Calculated properties

r²SCAN+rVV10 with HSE06 band edges gives a Li substitutional on Cd in tetragonal BeCdTe2 (space group I-42d) an acceptor ionization energy (0/-) of 0.06 eV and a (0/-) defect level below the bottom of the conduction band of 2.68 eV.